Simulation summary

At the DFT (r2SCAN) level, a-Ni0.5B0.35Ta0.15 (remark: a learned potential made the glass) shows a volumetric mass density of 10.1 g/cm3.
According to DFT (r2SCAN), a-Fe0.67B0.27Ta0.06 (remark: a learned potential made the glass) has a mass per unit volume of 8.205 g/cm3, an average CN of 12.07, an avg. bond length of 2.459 Å and a formation energy of -0.020 eV per atom.